Computed values

## orthorhombic ordered W₀.₂₅Mo₀.₇₅SSe (Imm2), Cr substitutional on Mo (next to 3 S and 3 Se), on 1 of 6 sublattice sites
HSE06 results
calculated largest E_g near the Fermi energy: 1.075 eV
calculated occupied-unoccupied gap: 1.075 eV

## Ni₈Ga₂Sb, slab cut parallel to the (001) plane, film thickness ~11 Å, plane indexed on the ordered lattice
HSE06 results
near-Fermi-level density of states (DOS, window half-width ≈ 0.2 eV): 0.466 states/eV per atom

## hexagonal Hf₄GaGeC₂ (P6̄m2)
HSE06 results
near-Fermi-level density of states (DOS, window half-width ≈ 0.4 eV): 0.265 states/eV per atom

## monoclinic CsCl₂ (C2/m)
PET-OMat-S (machine-learned potential) results
average volume per atom: 42.0 A^3/atom